Calculated properties

At the r²SCAN+rVV10 level, a polar Pca2_1 Hf0.5Zr0.5O2(001) slab between the (110) faces of two molybdenum electrodes shorted together (8 cation planes thick, ordered alloy, bcc Mo strained to fit the film, abrupt single-domain model, polarization counted from cubic fluorite, with Nb in place of all the outermost cations and 1/2 O added for each outermost cation at its top interface, polarized toward the top interface, at the interface that the polarization points away from) (remark: not checked against measurements) shows a N_contacts/A for Hf(film)–Mo(electrode) of 12.6 per nm², a shortest Hf(film)–Mo(electrode) distance of 2.94 angstrom and a mean interfacial bond length between film Hf and electrode Mo of 3.41 angstrom.